orthorhombic Ga₃In₃As₂Sb₄ in C222, 1 + 1 superlattice
functional: PBEsol
formation energy: 0.01 eV/atom

trigonal hafnium vanadium selenide (HfVSe₄) in P-3m1, 1 + 1 superlattice
functional: MGGAC
theoretical band gap: 0.00 eV